Computed values

DFT (r2SCAN) gives hydrogen on the nitrogen site in Ti2ZnN MAX phase (1 in 8) a substitution energy of 4.30 eV. r²SCAN+rVV10 predicts that arsenic on the sulfur site (site 3 of 5) in MgPb2Sn2S5 (R3m, No. 160) (1 in 15) has a substitution energy of 1.73 eV. optB88-vdW predicts that mercury on the gallium site in BaSr2Ga2Al3 (P6_3/mmc, No. 194) (1 in 8) (remark: doubtful: it includes the strain energy of another functional's geometry) has a substitution energy of 0.16 eV. rVV10 gives P substituting for S (site 2 of 5) in W2MoS5Te (P3m1) (1 in 20) a substitution energy of 1.49 eV. DFT-PBEsol predicts that silicon on the arsenic site (site 3 of 3) in In6AlPAs6 (Imm2, No. 44) (1 in 12) has a substitution energy of 1.36 eV. PET-MAD-S 1.6 (machine-learned potential) predicts that In substituting for Sn in TiSnS4 (Pnc2) (1 in 4) has a substitution energy of -0.24 eV. DFT-PBEsol gives iridium on the titanium site in CdI2-type TiTe2 (1 in 9) (remark: doubtful: it includes the strain energy of another functional's geometry) a substitution energy of 1.98 eV. DFT (r2SCAN) gives antimony on the phosphorus site (site 2 of 2) in CaP2N4 (Cc, No. 9) (1 in 8) a substitution energy of 4.15 eV.